Computed values

According to LDA on rescaled PBEsol geometries, the [11-2]-oriented open step on the titanium-terminated (111) face of titanium(III) nitride (Fm-3m, #225) (no reconstruction, monolayer-high) (remark: the same calculation in r2SCAN+rVV10 missed its lab check; the unreconstructed terrace may be unstable against steps) has a formation energy per unit step length extrapolated to the non-interacting step limit from terrace widths between 4.5 and 13.4 Å of -200.9 meV/Å.